We ran harmonic transition-state theory on RPBE//rev-vdW-DF2 on the reaction Ir(C2H4)2(Cp)* → Ir(C2H4)2* + (Cp)* on Ir(211) (remark: it probably has a faster way to split; DFT didn't follow the whole path) and found that its log10 of the forward rate constant in s⁻¹ at 200 °C is 9.1, its log10 of the forward rate constant in s⁻¹ at 300 °C is 9.8, its log10 of the forward rate constant in s⁻¹ at 400 °C is 10.4, its log10 of the backward rate constant in site⁻¹ s⁻¹ at 300 °C and unit coverages is -13.1 and its log10 of the reactive sticking coefficient at 300 °C is -1.9.

When Al(CH3CH(CH2)CH3)Cl2* → AlCl2* + CH3CH(CH2)CH3* on the Al-terminated Al3Ti(110) surface is calculated with harmonic transition-state theory on optB88-vdW//rev-vdW-DF2 (remark: the same calculation in rev-vdW-DF2 missed its lab check on barriers; the saddle has no imaginary mode on a rigid slab), the log10 of the forward rate constant in s⁻¹ at 200 °C is 7.1, the log10 of the forward rate constant in s⁻¹ at 300 °C is 8.0, the log10 of the forward rate constant in s⁻¹ at 400 °C is 8.6, the log10 of the backward rate constant in site⁻¹ s⁻¹ at 300 °C and unit coverages is 10.5 and the log10 of the reactive sticking coefficient at 300 °C is 0.0.

When the aqueous cleavage of the Si-Si bond of Si(OH)3-SiH2BH3⁻ (a cluster model of boron-doped silicon) by HF (3 additional explicit H₂O, etchant at 1 mol L⁻¹, associative reaction path) is calculated with DLPNO-CCSD(T)/CBS//B3LYP-D4 plus ωB97M-V/SMD solvation (remark: this method missed its lab check), the ΔG(separated reactants → reactant complex) at 25 °C is 20.3 kJ/mol, the Gibbs free energy of the first transition state (Si-F bond formation) relative to the separated reactants at 25 °C is 102.8 kJ/mol, the ΔG(INT) vs. separated reactants (adduct, 25 °C) is 73.2 kJ/mol, the relative Gibbs energy of TS2 at 25 °C (Si-Si bond cleavage and 2 H transfers, separated reactants = 0) is 180.0 kJ/mol and the relative Gibbs energy of the post-reaction complex (25 °C, separated reactants as zero) is -122.4 kJ/mol.

We ran r2SCAN meta-GGA on Li migration by the interstitial mechanism in alpha-Al2O3 in R-3c (path: the lowest for long-range travel within one plane, charge +1) (remark: a rival form or path lies close; not checked against measurements) and found that its ΔVm (> 0 if the migration barrier rises under compression) is 6.2 Å^3, its strain derivative of the migration barrier for biaxial strain in the (001) plane (tensile positive) is -132 meV/%, its lowest (signed) strain coefficient of the migration energy among orientations, under uniaxial tension along [100] is -81 meV/% and its (∂Em/∂ε)_max over orientations, uniaxial stress along [100], tension positive is -18 meV/%.

We ran ωB97M-V//ωB97X-D3(BJ) on gaseous OsO4 (name: osmium tetroxide) and found that its E(cation//cation) − E(cation//neutral) is -0.30 eV and its anion relaxation energy (E_relaxed − E_neutral geometry) is -0.32 eV.

We ran HSE06 on r2SCAN geometries on a Ga atom (bonded to 4 O; 3.34 Å from the defect) at interstitial H (charge -1; as a hydroxyl; nearest metals In at 2.6 Å, In at 2.7 Å, Ga at 2.8 Å, In at 2.8 Å and In at 3.0 Å) in amorphous In-Ga oxide (In:Ga = 1:1) (remark: such values missed their lab check; a learned potential made the glass; the structure isn't a minimum in HSE06; metals trap two of the electrons, and in HSE06 such forms are almost never as stable as charge +1; includes a lasting rearrangement of the glass; the sign means little, as η is near 1) and found that its nuclear quadrupole coupling constant C_Q of ⁷¹Ga is -16.2 MHz.

When the reaction Si-O + HCl → Si-Cl + H-O of one molecule with one Si-O bond in porous OSG (SiCOH) with CH3/Si = 2/3 (Si27C18O45H54 cell) (one site picked for a low-lying TS, d(Si–O) = 1.63 Å, ∠Si–O–Si = 144°, attacked Si bound to 3 O + 1 C, leaving O to 2 Si) is calculated with PBE0-D3(BJ) on r2SCAN+rVV10 geometries (remark: the same calculation in r2SCAN+rVV10 missed its lab check on reaction energies; the glass is a bond-switching model), the E(product) − E(empty glass) − E(free molecule) is -0.07 eV.

When SiMe4 adsorbed on W(110), with half a layer of O in threefold hollows (2×1) (intact molecule, surface coverage 0.88 nm^-2) is calculated with rev-vdW-DF2 (remark: not checked against measurements), the adsorbate binding energy Eb (more negative = stronger binding) is -0.42 eV.

We ran r2SCAN+rVV10 on a (001)-oriented ferroelectric PbTiO3 film (P4mm) sandwiched between short-circuited rhodium-terminated RhAl(001) electrodes (16 cation planes thick, ending in TiO2 below and PbO above, CsCl-type RhAl strained to fit the film, abrupt single-domain model, polarized away from the top interface, planes counted from the interface that the polarization points away from) (remark: not checked against measurements; the electrode is strained by up to 7.8%) and found that its N(EF) in cation plane 13 is 0.0041 per eV per cation, its N(EF) in cation plane 14 is 0.37 per eV per cation, its N(EF) in cation plane 15 is 0.041 per eV per cation and its N(EF) in cation plane 16 is 0.40 per eV per cation.

We ran ωB97M-V/SMD//B3LYP-D4 on the second transition state in the aqueous cleavage of the Ga-O bond of Ga(OH)2(H2O)-OSi(OH)3 (a cluster model of a silicate of Ga) by HF2⁻ (3 further explicit waters, etchant at 1 mol/L, a path on which the metal first binds the new group; at this point: Ga-F forms) and found that its WBI of the Ga–O bond to the leaving group is 0.60, its q_IAO(central Ga) is 1.39 e, its leaving-oxygen IAO charge is -1.01 e and its Wiberg index for the partially formed Ga-F bond is 0.12.

We ran r2SCAN+rVV10 on an M-phase (P21/c) HfO2 (-101) film with 8 layers of metal ions and vacuum on both sides (unpassivated) (remark: not checked against measurements; the k-mesh can miss a band edge) and found that its VBM depth below the mean vacuum level of the two faces is 6.88 eV, its mean electron affinity of the two faces is 2.37 eV and its theoretical electronic band gap (counting any surface states) is 4.52 eV.

We ran r2SCAN meta-GGA on an O atom (bonded to 2 In and 1 Ga; 3.56 Å from the defect) at an O vacancy (charge +2; the missing O was bonded to 2 In and 2 Zn; nearest metals Zn at 2.0 Å, In at 2.4 Å, In at 2.4 Å, Zn at 3.0 Å and Ga at 3.4 Å) in amorphous phase of In-Ga-Zn-O with 1:1:2 cation stoichiometry (remark: such values missed their lab check; a learned potential made the glass; includes a lasting rearrangement of the glass) and found that its ¹⁷O QCC (C_Q) is -3.68 MHz and its asymmetry ηQ of the quadrupole coupling tensor is 0.62.